Computed values

## elemental silicon (Si), (311)-oriented surface, 16.4 Å film, hydrogen-capped
DFT (r2SCAN) results
excess energy per unit surface area vs. the bulk and free H₂ molecules: 0.397 J/m²

## SiSn(100) surface in Pnnm, no. 58, 12.0 Å film, hydrogen-capped
DFT (r2SCAN) results
excess energy per unit surface area vs. the bulk and free H₂ molecules: 0.541 J/m²